DFT results

r²SCAN predicts that Ag$_{3}$CuLiZn$_{4}$ in Imm2, no. 44 ((010) plane strained biaxially by +1.5%, remaining dimensions unchanged) has a mean distance to the nearest neighbour of 2.632 Å, a shortest distance from Li to its first shell of neighbours of 2.628 Å and a longest distance from Li to its first shell of neighbours of 2.855 Å.
GGA-PBEsol predicts that Cu$_{2}$NiO$_{2}$ in C2/c, no. 15 (moments alternating up-down-up-down) has a mean distance to the nearest neighbour of 1.849 Å.
rev-vdW-DF2 gives SSeSi in P$\bar{4}$m2, no. 115 (at the lattice parameters of GeSeS) a mean distance to the nearest neighbour of 2.276 Å and a mean distance from the Si site to its 4 nearest neighbours of 2.276 Å.
GGA-PBEsol predicts that Co$_{2}$IrW in Cmcm, no. 63 ((010) plane strained biaxially by +1.6%, remaining dimensions unchanged) has a mean distance to the nearest neighbour of 2.538 Å, a shortest distance from W to its first shell of neighbours of 2.536 Å and a longest distance from W to its first shell of neighbours of 2.688 Å.